PbSnTe2 (R-3m), holes by HSE06 + spin-orbit coupling -> Seebeck coefficient at 600 K and a carrier concentration of 1e+18 cm⁻³ 72 μV K⁻¹, Seebeck coefficient at 600 K and a carrier concentration of 1e+19 cm⁻³ 221 μV K⁻¹, Seebeck coefficient at 600 K and a carrier concentration of 1e+20 cm⁻³ 182 μV K⁻¹, Seebeck coefficient at 600 K and a carrier concentration of 1e+21 cm⁻³ 77 μV K⁻¹
BaPdO₂ (Cmcm, orthorhombic) by r²SCAN -> RMS atomic displacement (O, a axis, 298 K) 0.130 Å, root-mean-square displacement of oxygen atoms along b at 298 K 0.087 Å, O c-axis RMS displacement at 298 K 0.081 Å